Computed values

binary-encounter-Bethe (BEB) theory on Hartree-Fock orbitals with an ωB97M-V threshold gives gaseous Bi(NMe2)3 (name: tris(dimethylamido)bismuth) (remark: not checked against measurements) an electron-impact ionization rate coefficient (Maxwellian electrons, kT = 2 eV) of 1.1e-15 m³/s, an electron-impact ionization rate coefficient (Maxwellian electrons, kT = 3 eV) of 7.2e-15 m³/s and an electron-impact ionization rate coefficient (Maxwellian electrons, kT = 5 eV) of 4e-14 m³/s.
binary-encounter-Bethe (BEB) theory on G0W0 levels//ωB97X-D3(BJ) gives gaseous SiMe3(O2CH) (name: (formato)trimethylsilane) (remark: not checked against measurements) an electron-impact ionization rate coefficient (Maxwellian electrons, kT = 2 eV) of 2.3e-16 m³/s, an electron-impact ionization rate coefficient (Maxwellian electrons, kT = 3 eV) of 2.4e-15 m³/s, an electron-impact ionization rate coefficient (Maxwellian electrons, kT = 5 eV) of 1.9e-14 m³/s and an electron-impact ionization rate coefficient (Maxwellian electrons, kT = 10 eV) of 1.1e-13 m³/s.
binary-encounter-Bethe (BEB) theory on G0W0 levels//ωB97X-D3(BJ) predicts that gaseous GeF4(PMe3) (name: tetrafluoro(trimethylphosphine)germanium) (remark: not checked against measurements) has an electron-impact ionization rate coefficient (Maxwellian electrons, kT = 2 eV) of 1.4e-16 m³/s, an electron-impact ionization rate coefficient (Maxwellian electrons, kT = 3 eV) of 1.7e-15 m³/s, an electron-impact ionization rate coefficient (Maxwellian electrons, kT = 5 eV) of 1.6e-14 m³/s and an electron-impact ionization rate coefficient (Maxwellian electrons, kT = 10 eV) of 1e-13 m³/s.
binary-encounter-Bethe (BEB) theory on G0W0 levels//ωB97X-D3(BJ) gives gaseous TaCl2(NMe2) (name: dichloro(dimethylamido)tantalum) (remark: not checked against measurements; a ground state's spin is unsure; spin-contaminated) an electron-impact ionization rate coefficient (Maxwellian electrons, kT = 2 eV) of 1.7e-15 m³/s, an electron-impact ionization rate coefficient (Maxwellian electrons, kT = 3 eV) of 8.4e-15 m³/s, an electron-impact ionization rate coefficient (Maxwellian electrons, kT = 5 eV) of 3.9e-14 m³/s and an electron-impact ionization rate coefficient (Maxwellian electrons, kT = 10 eV) of 1.7e-13 m³/s.
binary-encounter-Bethe (BEB) theory on Hartree-Fock orbitals with an ωB97M-V threshold predicts that gaseous Hf(OMe)4(NMe3) (name: tetramethoxo(trimethylamine)hafnium) (remark: not checked against measurements) has an electron-impact ionization rate coefficient (Maxwellian electrons, kT = 2 eV) of 6.5e-16 m³/s, an electron-impact ionization rate coefficient (Maxwellian electrons, kT = 3 eV) of 5.3e-15 m³/s, an electron-impact ionization rate coefficient (Maxwellian electrons, kT = 5 eV) of 3.6e-14 m³/s and an electron-impact ionization rate coefficient (Maxwellian electrons, kT = 10 eV) of 2e-13 m³/s.
binary-encounter-Bethe (BEB) theory on Hartree-Fock orbitals with an ωB97M-V threshold gives gaseous ScH(NEtMe)2 (name: bis(ethylmethylamido)hydridoscandium) (remark: not checked against measurements) an electron-impact ionization rate coefficient (Maxwellian electrons, kT = 2 eV) of 8.9e-16 m³/s, an electron-impact ionization rate coefficient (Maxwellian electrons, kT = 3 eV) of 6e-15 m³/s, an electron-impact ionization rate coefficient (Maxwellian electrons, kT = 5 eV) of 3.5e-14 m³/s and an electron-impact ionization rate coefficient (Maxwellian electrons, kT = 10 eV) of 1.7e-13 m³/s.
binary-encounter-Bethe (BEB) theory on G0W0 levels//ωB97X-D3(BJ) gives gaseous SiF2(OEt) (name: ethoxodifluorosilicon) (remark: not checked against measurements) an electron-impact ionization rate coefficient (Maxwellian electrons, kT = 2 eV) of 1.4e-16 m³/s, an electron-impact ionization rate coefficient (Maxwellian electrons, kT = 3 eV) of 1.3e-15 m³/s, an electron-impact ionization rate coefficient (Maxwellian electrons, kT = 5 eV) of 1e-14 m³/s and an electron-impact ionization rate coefficient (Maxwellian electrons, kT = 10 eV) of 6.5e-14 m³/s.